Calculated properties

compound, space group, functional, result
CdZn5S3Se3, P3m1, Stillinger-Weber (force field), lowest optical phonon at the zone centre (negative if imaginary) 42.76 cm⁻¹
Rb3ClBr2, Immm, MACE-MPA-0 (machine-learned potential), highest zone-centre vibration of the computed cell 112.1 cm⁻¹